Computed values

InGaZnO4 [No. 10], Zn-Si pair (Zn_Ga–Si_Ga), Ga and Zn ordered in rows, charge +1, spin 1/2, about C1 symmetry, nucleus: O with 1 Zn at 1.97 Å and 3 In at 2.16 to 2.18 Å, 2.88 Å from the atom with the most spin | PBEsol on HSE06 geometries | isotropic ¹⁷O hyperfine coupling a: -4.47 MHz | axial ¹⁷O hyperfine coupling b (A∥ = a + 2b): -10.7 MHz | quadrupole coupling eQVzz/h of ¹⁷O: -1.07 MHz | net spin on the atom (in its Voronoi cell): 0.066 electrons
α-Al2O3, vacancy-Si pair (v_Al–Si_Al), charge +1, spin 3/2, about C3 symmetry, nucleus: O with 4 Al at 1.86 to 2.07 Å, 2.28 Å from the atom with the most spin, mean of 3 alike | DD-PBE0 on HSE06 geometries (remark: the ground state is unsure) | isotropic ¹⁷O hyperfine coupling a: -12.5 MHz | axial ¹⁷O hyperfine coupling b (A∥ = a + 2b): -8.13 MHz | quadrupole coupling eQVzz/h of ¹⁷O: 3.40 MHz | net spin on the atom (in its Voronoi cell): 0.138 electrons
bixbyite In2O3 [No. 206], Mg substitutional on In (Mg_In), charge 0, spin 1/2, on the In site with 6 O at a mean 2.19 Å, about C2 symmetry, nucleus: O with 1 Mg at 2.09 Å and 3 In at 2.22 to 2.49 Å, with the most spin, mean of 2 alike | HSE06 (remark: a lower, rearranged state exists) | isotropic ¹⁷O hyperfine coupling a: -56.0 MHz | axial ¹⁷O hyperfine coupling b (A∥ = a + 2b): -73.2 MHz | quadrupole coupling eQVzz/h of ¹⁷O: -7.44 MHz | field-gradient asymmetry η: 0.27 | net spin on the atom (in its Voronoi cell): 0.468 electrons | net s spin on the atom (in its PAW sphere): 0.011 electrons
HfZrO4 [Pc], interstitial O, polar orthorhombic phase, Hf and Zr in alternate (001) planes, charge -1, spin 1/2, about C1 symmetry, nucleus: O with 2 Hf at 2.02 to 2.10 Å and 1 Zr at 2.24 Å, 3.92 Å from the atom with the most spin | PBEsol on HSE06 geometries (remark: this charge is never the stable one) | isotropic ¹⁷O hyperfine coupling a: -1.59 MHz | axial ¹⁷O hyperfine coupling b (A∥ = a + 2b): -4.85 MHz | quadrupole coupling eQVzz/h of ¹⁷O: 1.67 MHz | net spin on the atom (in its Voronoi cell): 0.029 electrons